Computed values

[transition-state theory on rev-vdW-DF2//r²SCAN+rVV10] clean copper (111) surface, MoCl5 adsorbed on a full inhibitor layer of 3-hexyne (bound by hexyne → C6H9* + ½ H2; 2.7 per nm²), less one molecule per cell,, 1.48 nm² cell, gas at 10 Pa (remark: not checked against measurements; the inhibitors move aside, over an unknown barrier; with estimated vibrations): log10 θeq of the intact molecule at 400 °C, neglecting reactions = 0.0
[transition-state theory on r²SCAN+rVV10] OH-terminated amorphous HfO2 (6.7 OH nm⁻²), reaction [C4H4N]* + Hf(NMe2)4 → NMe2* + [C4H4N]Hf(NMe2)3 (Hf(NMe2)4 = tetrakis(dimethylamido)hafnium) at a full inhibitor layer of pyrrole (bound by pyrrole + OH* → C4H4N* + H2O; 3.3 per nm²), less one molecule per cell,, 1.19 nm² cell, gas at 10 Pa (remark: not checked against measurements; from a constrained structure, not a true saddle; one patch of a glass that a learned potential made; the products lie above the transition state; with estimated vibrations): log10 of the site-normalized net reaction rate in s⁻¹ at 150 °C, with competing channels neglected = -4.0, log10 of the site-normalized net reaction rate in s⁻¹ at 250 °C, with competing channels neglected = -4.7, log10 of the site-normalized net reaction rate in s⁻¹ at 350 °C, with competing channels neglected = -5.2
[r²SCAN+rVV10 with HSE06 band edges] aluminum antimonide, nitrogen substituting for antimony, in the growth that favours it most, with chemical potentials relative to the elements of -3.35 eV for N and -0.48 eV for Sb (remark: an unsure finite-size correction; not checked against measurements): defect formation energy at the valence band maximum (q = -3) = 8.55 eV
[RPBE//rev-vdW-DF2] Langmuir–Hinshelwood step acac(a) + HCOOH(a) → Hacac(a) + HCOO(a) over Ir(211), Hacac: acetylacetone (enol), acac: acetylacetonate (remark: not checked against measurements): reaction energy E_rxn, non-interacting separate adsorbates = -0.46 eV
[ωB97M-V//ωB97X-D3(BJ)] gas-phase dissociative electron attachment e⁻ + TaCl4(NHtBu) → TaCl3(NHtBu) + Cl⁻ (remark: not checked against measurements): thermochemical threshold Eth(0 K) = 0.06 eV
[ωB97M-V/SMD//B3LYP-D4] Si–N bond scission in Si(NH2)3-NHSi(CH3)3, a molecular model of SiCN, via acidic hydrolysis with H3O⁺ in water, 3 further explicit waters, etchant at 1 mol/L, associative path (remark: this method missed its lab check; the vibrations don't confirm a saddle): Gibbs free energy of TS6 (Si-N bond cleavage) relative to the separated reactants at 25 °C = -37.1 kJ/mol
[rev-vdW-DF2] bare Cu2O(111) surface, ordered monolayer of the phosphonic acid C11H25O4P (R-PO(OH)2 → RPO3H* + H*, R = 11-hydroxyundecyl, H* on a surface anion), 4.84 molecules per nm², 3 per cell (remark: a non-stoichiometric surface may be more stable; not every molecule is bonded to the surface; protons moved, so the layer isn't quite the equation's product; includes a rearrangement of the surface): number of gauche dihedrals in the tail chains = 0 per cell, average number of bonds between adsorbate and surface, Nb = 0.67 per molecule, avg. bond length, adsorbate O to substrate Cu = 1.88 Å
[RPBE ΔSCF on r²SCAN+rVV10 geometries] bare RuAl(110) surface, C atom (in C8H10O2Ru; bonded to 3 C and Ru; one of 2 alike) of reacted tricarbonyl(2,3-dimethylbutadiene)ruthenium (split into C8H10O2Ru (on Al and Ru) and CO (on Ru)), coverage 1.00 per nm² (remark: not checked against measurements; other products may be lower; a charge-transfer final state, so the main line may lie higher): core-level C 1s binding-energy shift (relative to C bonded to 3 C and Ru in gaseous Ru(dmbd)(CO)3, after adding the adsorbate-free surface's work function) = -1.96 eV